First-principles data

1. AcCrAsF (space group P4/nmm): r2SCAN calculated band gap 0.00 eV
2. PdRhSe2I2 (space group C2/m): HSE06 calculated band gap 0.67 eV
3. Sr2PdSb (space group Fm-3m): r2SCAN calculated band gap 0.00 eV
4. CsLiTe (space group P4/nmm): HSE06 calculated band gap 3.06 eV